DFT results

- Li3CuCl4 in R3m, no. 160: MACE-MPA-0 (machine-learned potential) bulk modulus 26 GPa
- Mg2CdHgSe4 in P3m1: PBEsol (remark: without LO-TO splitting) highest zone-center phonon frequency 292 cm⁻¹